Ba<sub>4</sub>P<sub>2</sub>O [Cmce, orthorhombic] was studied in r2SCAN with spin–orbit coupling (remark: The undoped crystal's own electrons and holes change the coefficient by 10 μV/K or more up to 10¹⁸ per cm³ at 900 K, and the second set's often at heavier doping and lower temperature too. Those values hang on the gap, and on giving electrons and holes the same relaxation time. r2SCAN usually makes a gap too narrow. HSE06 gives these bands a gap of 1.58 eV), where its conductivity-to-relaxation-time ratio (undoped, a direction, 600 K) equals 6e-05 ×10¹⁸ per Ω m s, its relaxation-time-normalized electrical conductivity of the undoped crystal parallel to the b axis at 600 K equals 2.2e-05 ×10¹⁸ per Ω m s and its ratio of c-axis electrical conductivity to relaxation time at 600 K without doping equals 6.3e-05 ×10¹⁸ per Ω m s.
Within HSE06 with spin–orbit coupling, BeAs<sub>2</sub> (beryllium arsenide) [P2<sub>1</sub>/c, monoclinic] is found to have an undoped electrical conductivity over relaxation time at 600 K of 1.8e-05 ×10¹⁸ per Ω m s.
GeAsSe [C2/m, monoclinic] was studied in HSE06 with spin–orbit coupling, where its undoped electrical conductivity over relaxation time at 600 K equals 0.00042 ×10¹⁸ per Ω m s and its undoped electrical conductivity over relaxation time at 900 K equals 0.024 ×10¹⁸ per Ω m s.
Sr<sub>2</sub>Cu<sub>2</sub>ZnO<sub>2</sub>S<sub>2</sub> [I4/mmm, tetragonal] was studied in r2SCAN with spin–orbit coupling, where its conductivity-to-relaxation-time ratio (undoped, a direction, 600 K) equals 2.3e-05 ×10¹⁸ per Ω m s and its ratio of c-axis electrical conductivity to relaxation time at 600 K without doping equals 1.6e-05 ×10¹⁸ per Ω m s.
Hg<sub>5</sub>SeS<sub>4</sub> [P3m1, trigonal] was studied in r2SCAN with spin–orbit coupling (remark: The undoped crystal's own electrons and holes change the coefficient by 10 μV/K or more up to 10¹⁹ per cm³ at 300 K, up to 10²⁰ at 600 K and up to 10²⁰ at 900 K, and the second set's often at heavier doping and lower temperature too. Those values, of which some even have their sign reversed, hang on the gap, and on giving electrons and holes the same relaxation time. r2SCAN can close a real gap), where its ratio of c-axis electrical conductivity to relaxation time at 300 K without doping equals 0.69 ×10¹⁸ per Ω m s, its ratio of c-axis electrical conductivity to relaxation time at 600 K without doping equals 1.7 ×10¹⁸ per Ω m s and its ratio of c-axis electrical conductivity to relaxation time at 900 K without doping equals 2.8 ×10¹⁸ per Ω m s.